First-principles data

r2SCAN gives In4Al2AsSb5 (space group P3m1) an average volume per atom of 32.1 A^3/atom. LDA predicts that Pb3SnSTe3 (space group R3m) (+2% uniaxial strain along [0001]) has an average volume per atom of 29.9 A^3/atom.